Calculated properties

Q: What does MS-PBEl give for the (10-11) surface of CaMg3 in P63/mmc (3.9 Å film) (remark: doubtful)?
A: The average DOS within approximately ±0.2 eV of the Fermi level is 0.656 states/eV per atom.

Task: estimate the r2SCAN+D3(BJ) result for Sr₂FeO₃Br in P4/nmm, tetragonal (remark: doubtful: differences from other cells or methods may come from unequal k-meshes, smearings or other settings).
Answer: spin polarization P close to the Fermi level -49.89 %

Task: estimate the r²SCAN result for BaGeAs₂ in I4̄2d, tetragonal.
Answer: me* 0.33 mₑ

Q: What does r²SCAN give for K2HfTaO6 in Fm-3m?
A: The lattice parameter along the a axis is 8.141 Å.

Task: estimate the PBE0@PBE result for an Al₃PAs₂(010) slab in Imm2, orthorhombic (6.0 Å film).
Answer: theoretical minimum direct band gap 1.875 eV

Task: estimate the r²SCAN result for Mg on the Ta site (Mg(Ta)) in Ta₂O₅ (tantalum oxide) in Cmmm, orthorhombic (1 in 8) (remark: doubtful).
Answer: energy of substitution 8.0 eV

Task: estimate the r2SCAN+rVV10 result for La₆Pd₁₂PtZn₄ intermetallic in Amm2, orthorhombic (middle pair).
Answer: average DOS within approximately ±0.4 eV of the Fermi level 0.381 states/eV per atom

Task: estimate the GGA-PBEsol result for TiNb₂Ru₆Al₃ intermetallic in Immm, orthorhombic.
Answer: volume 14 A^3/atom

Task: estimate the HSE result for the (10-11) surface of La2Pd6In in P-3m1 (7.7 Å film) (remark: doubtful: it includes the strain energy of another functional's geometry).
Answer: specific surface energy 1.0 J/m^2

Task: estimate the HSE result for neutral antisite In on the Pd sublattice (In(Pd)) (site 1 of 5) in MgPd₁₄In intermetallic in P4/mmm, tetragonal (32-atom cell, from the pure elements) (remark: doubtful: it includes the strain energy of another functional's geometry).
Answer: formation enthalpy -2.2 eV

Q: What does r²SCAN give for FeCoNi6 in Cmcm?
A: The magnetization M is 1.2 μB/atom.

Q: What does HSE12 give for a neutral Sn vacancy (next to 4 Ge) in SnSiGe2 in Amm2 (32-atom cell) (remark: doubtful: the cell, or its vacuum, may be too small for this result)?
A: The theoretical max. energy gap near EF is 0.244 eV and the theoretical E_LUMO − E_HOMO is 0.244 eV.